DFT results

compound & system & method & remark & ΔE_B(Ni 2p3/2) relative to the substrate line [eV] \\
\hline
clean NiSi(010) surface (indexed in Pnma with b as the shortest axis) & surface Ni atom (bonded to 5 Si, and to Ga of the adsorbate; 0.1 Å above the adsorbate-free surface's top heavy atom) beside reacted GaMe3 (split into CH3Ga (on Ni and Si) and 2 × CH3 (on Si)), coverage 0.89 per nm² & PBEsol ΔSCF on r²SCAN+rVV10 geometries & its lab check passed, but had no case like this; the thin slab distorts; the surface is metastable, as it has a lower form; other products may be lower & -0.62 \\